Simulation summary

At the HSE06 level, Mo at the vanadium position (Mo_V) (site 1 of 2) in TaNbV₂O₆ (tantalum niobium vanadium oxide) [R3] (sublattice concentration 1/8) (remark: doubtful: it includes the strain energy of another functional's geometry) shows a substitution energy of 2.30 eV.
At the rev-vdW-DF2 level, a sheet of MgNi3F8 [R-3m] (2 layers) shows an electron affinity of 6.05 eV.